Calculated properties

## NaAlH$_{3}$BP$_{2}$O$_{10}$ (#15)
r2SCAN shifted to the HSE06 gap results
refractive index in the long-wavelength limit: 1.58
high-frequency dielectric constant: 2.50
refractive index at 589 nm: 1.59
optical anisotropy Δn in the long-wavelength limit: 0.050
birefringence Δn at 589 nm: 0.051
ν$_{d}$: 97